Computed values

tetragonal Sn3CSi12 (I-4m2) by DFT-PBE (remark: doubtful: it includes the strain energy of another functional's geometry) -> mixing energy relative to SnSi3 and CSi3 in the P-4m2 structure 121.0 meV atom⁻¹